First-principles data

Formula  Space group  Case  Method  Remark  Result
amorphous In-Ga-Zn-O (In:Ga:Zn = 1:1:2)  -  O atom (of those within 4 Å) whose 1s level changes most at an O vacancy (charge +2)  HSE06 on r2SCAN geometries  such values missed their lab check; a learned potential made the glass; some sites aren't minima in HSE06; most sites include a lasting rearrangement of the glass  mean magnitude of the ¹⁷O quadrupolar coupling constant C_Q over 35 sites 3.49 MHz; smallest absolute ¹⁷O quadrupole coupling constant C_Q among 35 sites 1.66 MHz; maximum magnitude of the ¹⁷O quadrupolar coupling constant C_Q over 35 sites 6.71 MHz; standard deviation (1σ) of the magnitude of the ¹⁷O quadrupolar coupling constant C_Q over 35 sites 1.36 MHz; unsigned ¹⁷O QCC (C_Q), avg. of the 3 O(1 Ga, 2 Zn) sites 4.65 MHz; unsigned ¹⁷O QCC (C_Q), avg. of the 5 O(1 Ga, 3 Zn) sites 2.64 MHz
initially clean Au(100) after adsorption of 23.8 H atoms per nm²  -  reaction H(g) → H(surface), surface unit cell of 1.34 nm²  r2SCAN+rVV10  this method missed its lab check; a rebuilt layer, which a real surface needn't reach  coverage-averaged reaction energy, 0 → this coverage -2.09 eV
N_O point defect close to the interface of amorphous HfO2 on amorphous InGaZn4O7  -  0.2 Å deep in the a-InGaZn4O7 layer measured from interface 2, bonded to 2 Hf and 1 Zn  hybrid DFT (HSE06)  one site in one model; the glass itself may hold the carrier; includes a wider rearrangement of the stack; not converged with the cell's size; this method missed its lab check; includes rebonding  configuration-coordinate difference ΔQ between the +3 and +1 charge states 20.3 amu^½ Å
amorphous In-Ga-Zn oxide (In:Ga:Zn = 4:1:1)  -  H atom (of a hydroxyl; nearest O at 0.968 and 2.10 Å; its O has Zn at 1.98 Å (which has 4 O), In at 2.17 Å (6 O)) at interstitial H (charge -1; as a hydroxyl; nearest metals Zn at 2.4 Å, In at 2.7 Å, In at 3.1 Å, Ga at 3.1 Å and Ga at 3.2 Å)  DFT (r2SCAN)  such values missed their lab check, which had only other elements; a learned potential made the glass; it may ionize in a larger cell; metals trap two of the electrons, and in HSE06 such forms are almost never as stable as charge +1; includes a lasting rearrangement of the glass  ²H quadrupole coupling C_Q (eQV_zz/h) 0.298 MHz; EFG asymmetry parameter η 0.04
interstitial B diffusion along the Σ3 (111)[1-10] symmetric tilt boundary of CsCl-type RuAl  -  -  RPBE  not checked against measurements; some host atoms leave their sites in the lowest form  ΔE_seg (reference: same defect in bulk RuAl, negative = segregation favored) -0.09 eV
inward diffusion of Cl at the Mo(111) surface  -  1.9 Cl atoms/nm², from its most stable site on the surface to that 2.15 to 4.3 Å deep  r2SCAN+rVV10 on rescaled rev-vdW-DF2 geometries  not checked against measurements; the saddle leads to a state with a displaced host atom  zero-point-exclusive overall barrier height 9.04 eV
rock salt GaN with Ca on 16.7% of the cation sites and Sn on 16.7% of the cation sites  -  stress-free, one quasi-random Ga32Ca8Sn8N48 cell  r2SCAN+rVV10  -  average Bader charge per Ga atom 1.63 e; average Bader charge per Sn atom 2.12 e; average Bader charge per Ca atom 1.48 e; average Bader charge per N atom -1.69 e
α-cristobalite SiO2(101) at a surface fluorine density of 4.9 nm⁻²  -  ligand transfer F* + Htfac → tfac* + HF (tfac = trifluoroacetylacetonate), which hands tfac to a top Si atom (originally bonded to 3 O and 1 F), surface unit cell of 1.63 nm²  rev-vdW-DF2//r2SCAN+rVV10  not checked against measurements; the product has a lower form  energy of reaction between the separated reactants and the separated products 1.03 eV; E_des(product) 0.19 eV
IrAl  #221  Zr diffusion via vacancies, substitutional on the Al site, paired with V_Al  PBEsol on r2SCAN geometries  not checked against measurements  Eb(solute–vacancy), with Eb > 0 for attraction 0.15 eV
amorphous In-Ga-Zn-O (In:Ga:Zn = 2:3:1)  -  O atom (neighbours Ga at 1.87 Å (which has 4 O), Zn at 2.03 Å (4 O), In at 2.19 Å (4 O); 2.61 Å from the defect) at interstitial H (charge -1; as H on metal; nearest metals Ga at 1.6 Å, In at 1.9 Å, Ga at 2.9 Å, In at 3.3 Å and Ga at 3.4 Å)  HSE06 on r2SCAN geometries  such values missed their lab check; a learned potential made the glass; usually not the lowest form at this charge; includes a lasting rearrangement of the glass  ¹⁷O QCC (C_Q) 6.23 MHz; EFG asymmetry parameter η 0.23
cuprite dicopper oxide  -  Cl-Mg pair (ClO–MgCu), most stable geometry for each charge state  DD-r2SCAN  not checked against measurements  relaxation volume at charge -1, Fermi level at the top of the valence band -6.9 Å³; relaxation volume (charge state -1, electron reservoir at the CBM) -10.3 Å³
restructured bare β-Si3N4(0001) after 2 N → 3 O substitution at 1.3 nm⁻²  -  surface unit cell of 1.50 nm²  r2SCAN+rVV10  a rebuilt layer, which a real surface needn't reach  ΔE_vac vs. the unmodified surface (referenced to the potential deep in the slab) 0.26 eV
gaseous Zr(OiPr)2  -  name: diisopropoxozirconium  G0W0@ωB97X-D3(BJ)//ωB97X-D3(BJ)  not checked against measurements; a ground state's spin is unsure; spin-contaminated  negative of the energy of occupied level 1 relative to vacuum, counted from the highest, degenerate levels grouped 5.8 eV; negative of the energy of occupied level 2 relative to vacuum, counted from the highest, degenerate levels grouped 10.6 eV; negative of the energy of occupied level 3 relative to vacuum, counted from the highest, degenerate levels grouped 10.8 eV; negative of the energy of occupied level 4 relative to vacuum, counted from the highest, degenerate levels grouped 12.9 eV; negative of the energy of occupied level 5 relative to vacuum, counted from the highest, degenerate levels grouped 13.2 eV; negative of the energy of occupied level 6 relative to vacuum, counted from the highest, degenerate levels grouped 13.7 eV
V diffusion along the (10-12)[1-210] symmetric tilt grain boundary in hcp Ru  -  -  DFT (r2SCAN)  this method missed its lab check; may depend on the cell's width  change in diffusion activation energy from bulk to boundary (direction of lowest activation energy) -1.08 eV; Qgb − Qv + E_seg (minimum over directions, E_seg < 0 for segregation) -1.50 eV
cobalt monoaluminide  #221  mode I cleavage on (111), fracture surfaces ending in Al and Co layers respectively, originally 0.81 Å apart  DFT (r2SCAN)  alternating moments, which are left out, would lower it  unrelaxed separation energy at an opening displacement of 1.4 Å 4.349 J/m²; unrelaxed separation energy at an opening displacement of 1.9 Å 5.303 J/m²; unrelaxed separation energy at an opening displacement of 2.6 Å 5.943 J/m²; unrelaxed separation energy at an opening displacement of 3.6 Å 6.254 J/m²; unrelaxed cleavage energy at full separation 6.367 J/m²
magnesium monoxide  -  substitutional Cr on the Mg site (CrMg), charge +2, spin 1, about C2h symmetry, nucleus: Cr with 6 O at 1.92 to 1.99 Å, part of the defect and with the most spin  DD-PBE0 on HSE06 geometries  -  site spin magnetisation (Voronoi-cell integration) 1.996 electrons
amorphous Ga-Zn-O with Ga:Zn = 2:1  -  Zn atom (bonded to 4 O; 3.70 Å from the defect) at an O vacancy (charge 0; the missing O was bonded to 3 Ga; nearest metals Ga at 1.4 Å, Ga at 2.2 Å, Ga at 2.8 Å, Zn at 3.3 Å and Ga at 3.3 Å)  DFT (r2SCAN)  not checked against measurements; a learned potential made the glass; with the core hole its sign may differ  initial-state Zn 1s core-level shift (CLS) from the mean Zn binding energy in the defect-free film 0.03 eV; ΔEB(Zn 1s, initial state) with respect to the same site in the defect-free cell 0.19 eV
HfO2:(Mg,Nb) in the polar Pca2₁ phase, on 6.25% and 12.5% of cation sites respectively  -  0 GPa, Hf26Nb4Mg2O64 quasirandom supercell, single configuration, single domain, 1-axis on the long axis, 3-axis on the polarization vector as defined from cubic fluorite  DFT (PBEsol)  not checked against measurements  elastic constant C44 83 GPa; elastic constant C55 82 GPa; elastic constant C66 121 GPa
HfO2 with the monoclinic P21/c structure, Li acceptors on 6.25% of the cation sublattice, O-site vacancies (4.69%) providing charge compensation  -  0 GPa, Hf30Li2O61 quasirandom supercell, single configuration  HSE06 on r2SCAN+rVV10 geometries  not checked against measurements  energy above the polar orthorhombic phase (Pca2_1) -62.9 meV per formula unit
clean monoclinic ZrO2(-111) slab  -  C atom (bonded to 3 H and C; one of 2 alike) of intact adsorbed AlMe2(OiPr), adsorbate coverage of 0.75 per nm²  r2SCAN+rVV10  -  C–H bond length 1.09 Å; d(C–C) 1.52 Å; vertical offset Δz from the highest non-H atom of the pre-adsorption surface 2.3 Å
alpha-arsenic(III) selenide  -  substitutional vanadium on the As site, Wyckoff position 4e, coordinated by 3 Se at 2.42 Å on average  hybrid DFT (HSE06)  this method missed its lab check on levels  emission linewidth at room temperature for hole capture by the -1 charge state 0.30 eV
epi-Si0.5Ge0.5 on (001) Si with no strain relaxation  -  Si atom (bonded to 2 Si at 2.33 to 2.36 Å and 2 Ge at 2.39 to 2.43 Å; 3.9 Å from the defect's centre; 4.9 Å into the Si0.5Ge0.5 from the interface) at a Si vacancy (charge -1; spin moment 1 μB; 7.7 Å into the Si0.5Ge0.5 from the interface) in a stack  r2SCAN ΔSCF on HSE06 geometries  atoms' shifts narrowly missed their lab check; one small model of the interface; the mean of any spin-split line; the frozen core made Si's shifts 12% too large in test molecules  Si 2p binding energy shift with respect to the same atom without the defect -0.38 eV
amorphous Ga-Zn-O with Ga:Zn = 1:5  -  O atom (bonded to 4 Zn; 3.17 Å from the defect) at an O vacancy (charge 0; the missing O was bonded to 4 Zn; nearest metals Zn at 1.3 Å, Zn at 1.7 Å, Zn at 1.8 Å, Zn at 2.9 Å and Zn at 3.5 Å)  HSE06 on r2SCAN geometries  such values missed their lab check; a learned potential made the glass  ¹⁷O QCC (C_Q) -3.20 MHz
gallium mononitride  -  In-vacancy pair (InGa–VN), charge +2, spin 1/2, about Cs symmetry, nucleus: N with 3 Ga at 1.92 to 1.95 Å and 1 In at 2.11 Å, 2.11 Å from the atom with the most spin  r2SCAN on HSE06 geometries  -  ¹⁴N nuclear quadrupole coupling constant 0.70 MHz; site spin magnetisation (Voronoi-cell integration) 0.051 electrons
acetylacetone (enol) adsorbed on fluorinated α-Al2O3(0001), with 5.1 terminal F and 5.1 bridging F per nm²  -  molecular adsorbate, areal density 0.73 nm⁻²  r2SCAN+rVV10  a bond of the surface opens  slab deformation energy 2.10 eV; deformation energy of the adsorbate 0.22 eV; interaction term of the adsorption energy, with adsorbate and surface in their deformed geometries -4.21 eV; nonlocal vdW term of the adsorption energy -0.49 eV
copper  #225  freestanding 1.07-nm-thick (100)-oriented thin film, thickness: 6 atomic layers, top-side adsorbate: ordered N at 7.8 atoms/nm², temperature: 300 K, transport direction: [011]  RPBE on rescaled r2SCAN geometries  not checked against measurements  ballistic conductance divided by width (Gb/W) 9.28 G₀/nm; ballistic conductance per unit area 0.652 ×10¹⁵ S/m²; ballistic conductance per unit area normalised by its bulk value 0.583; σ/σ_bulk (same constant τ) 0.457; fraction of the adsorbate-free film's ballistic conductance along the same lattice direction 0.595
hafnium dioxide  #29  Mg-Ti pair (MgHf–TiHf), charge -1, spin 1/2, about C1 symmetry, nucleus: Ti with 7 O at 1.78 to 2.52 Å, part of the defect, 3.53 Å from the atom with the most spin  hybrid DFT (HSE06)  this charge is never the stable one; the electron may be partly the host's own  site spin magnetisation (Voronoi-cell integration) -0.001 electrons; integrated d spin density inside the atomic PAW sphere -0.001 electrons
isolated Ir atom dissolved in a-SiOₓ of composition x = 1.5  -  q = +3, midgap Fermi level, mean over the most stable site in each supercell  DFT (r2SCAN)  not checked against measurements; the glass is a bond-switching model  solution energy with respect to elemental bulk Ir 6.83 eV; solution energy relative to a free Ir atom -0.27 eV
near-interfacial Na_i defect in an a-SiO2/a-InGaZnO4 stack  -  1.7 Å into the amorphous SiO2 from interface 2, bonded to 5 O at charge +1, Fermi level at the VBM of amorphous InGaZnO4, against bcc Na  hybrid DFT (HSE06)  one site in one model; a hybrid's energy for a metal is a doubtful reference; not checked against measurements  ΔEf, charge state +1 -4.82 eV
H-terminated Si(001)-(2×1)  -  neutral Al atom on Si's site, 2.36 nm² surface cell  rev-vdW-DF2//r2SCAN+rVV10  r2SCAN+rVV10 missed its lab check; a state is metallic, and so sensitive to the k-mesh  E_seg (9th → 6th atomic layer), negative when favorable -0.01 eV; segregation energy from the ninth atomic layer to the top atomic layer, with that site's H gone to the gas as ½ H2 (negative if favourable) -0.22 eV
Al(CH3)(NH2)2 + NH3 → Al(NH2)3 + CH4 (gas-phase protonolysis)  -  -  ωB97M-V//ωB97X-D3(BJ)  -  enthalpy of reaction at 298 K -81.7 kJ mol⁻¹; free enthalpy of reaction ΔrG at 100 °C and 1 bar -73.7 kJ mol⁻¹; free enthalpy of reaction ΔrG at 200 °C and 1 bar -71.7 kJ mol⁻¹; free enthalpy of reaction ΔrG at 300 °C and 1 bar -69.7 kJ mol⁻¹; free enthalpy of reaction ΔrG at 400 °C and 1 bar -67.7 kJ mol⁻¹
titanium monosilicide  #62  Be interstitial (Be(i))  PBEsol on r2SCAN geometries  not checked against measurements  Be defect formation energy (reference: elemental bulk Be) 1.90 eV